BaSrCaFeSe6 [P42/mmc, No. 131]; SOGGA; electronic DOS in a window of about ±0.4 eV centered on the Fermi energy 0.801 states/eV per atom; spin polarisation in the vicinity of the Fermi level -37.00 %; largest single-site spin moment (m_max) 1.838 μ_B
VMo2SiN2 [P4mm, No. 99]; PET-OMat-S (machine-learned potential); ΔE_f -0.3 eV per atom